crystal, symmetry, system, theory, remark, result
Zr3N4 (zirconium(IV) nitride), I-43d, -, PBEsol, doubtful, mh* (harmonic average over directions) 1.223 m_e
Cd3F2Br4, I4/mmm, -, PBEsol, doubtful, mh* (harmonic average over directions) 1.357 m_e
Cs2TeSe2, Cmc21, +1.6% uniaxial strain along [010], LDA, -, mh* (harmonic average over directions) 1.231 m_e
La2YAl3O9, Cmmm, +3% biaxial strain in the (001) plane, mBJ, doubtful, mh* (harmonic average over directions) 1.043 m_e
LuNbO4 (lutetium niobate), P-4m2, -, r²SCAN, -, mh* (harmonic average over directions) 1.486 m_e
Li2ZrF6, P-31m, -, RPBE, doubtful, mh* (harmonic average over directions) 2.283 m_e
AlB3N4, Imm2, at 1 GPa, PBE+D3(BJ), doubtful, mh* (harmonic average over directions) 1.115 m_e
Si2As3PO14, P1, +1% biaxial strain in the (001) plane, PBEsol, -, "mh* (harmonic average over directions) 2.310 m_e; strain energy per atom 1.687 meV atom⁻¹; average in-plane normal stress (+ tensile, − compressive) 2.927 GPa"
La2AsF2Cl, P4mm, -, PBE, doubtful, mh* (harmonic average over directions) 0.336 m_e
ordered Sn0.25Si0.25Ge0.5O2, P-1, +0.5% biaxial strain in the (001) plane, MS2, -, "mh* (harmonic average over directions) 1.382 m_e; strain energy per atom 0.618 meV atom⁻¹; average in-plane normal stress (+ tensile, − compressive) 2.070 GPa"
beta-bismuth monoiodide, -, +1% uniaxial strain along [100], PBE+D3(BJ), -, mh* (harmonic average over directions) 0.651 m_e; strain energy per atom 0.170 meV atom⁻¹; uniaxial stress (tension positive) 0.141 GPa
ZrTiSnS6, -, "2D sheet, on the lattice of ZrTiSnSe6", PBEsol, -, mh* (harmonic average over directions) 0.409 m_e